First-principles data

Q: What does DFT-r2SCAN give for ZnInGaS3Te in P1?
A: The theoretical band gap is 1.9 eV.

Q: What does DFT-HSE06 give for tetragonal K2GaAlO4 in I-4?
A: The theoretical band gap is 5.5 eV.

Q: What does r2SCAN+D3(BJ) give for trigonal Hf2SeS3 in P-3m1?
A: The volume is 23 Å³/atom.

Q: What does HSE06+D3(BJ) give for As5P3 in P3m1 (+2% uniaxial strain along [11-20])?
A: The volume is 21 Å³/atom.

Q: What does optB88-vdW give for tetragonal Pd3Zn in I4/mmm (remark: without LO-TO splitting)?
A: The highest zone-center phonon is 214 cm-1.

Q: What does r2SCAN+D3(BJ) give for tetragonal La3YO4Br2I2 in I4mm?
A: The electron effective mass is 0.95 m_e.

Task: estimate the DFT-PBEsol result for Pd2AgGa in P4/mmm.
Answer: elastic Debye temperature 296.2 K

Task: estimate the r2SCAN+rVV10 result for SnMn2S6 in P-3m1.
Answer: lowest optical phonon at the zone centre (negative if imaginary) 22.99 cm⁻¹

Task: estimate the rev-vdW-DF2 result for monoclinic Hf2ZrS2Se4 in C2/m ((001) in-plane biaxial strain of -1%).
Answer: volume 24 Å³/atom

Q: What does PET-OMat-S (machine-learned potential) give for rhombohedral InGa4Al3As8 in R3m?
A: The bulk modulus is 60 GPa.

Task: estimate the r2SCAN50 result for HfTi2SiC4 in P3m1.
Answer: theoretical smallest direct gap 3.782 eV

Q: What does DFT-r2SCAN give for PtAu2 in C2/m (+2.4% uniaxial strain along [100], other dimensions held)?
A: The lowest optical phonon at the zone centre (negative if imaginary) is 65.74 cm⁻¹.